Computed values

Crystal	Space group	System	Theory	Tensile surface stress averaged over directions [N/m]
Ag2CdSiTe4	#121	(001) surface plane, terminated by a half-occupied layer of Ag over 2 Te	r2SCAN+rVV10	0.2
Ti2Mo2C3	#12	(001) surface plane, terminated by Mo over C	r2SCAN	0.8
SrCo2As2	#139	(001) surface plane, terminated by a half-occupied layer of Sr over As	r2SCAN	0.8
Ta2Ru	#139	(001) surface plane, terminated by a half-occupied layer of Ru over Ta	r2SCAN	4.1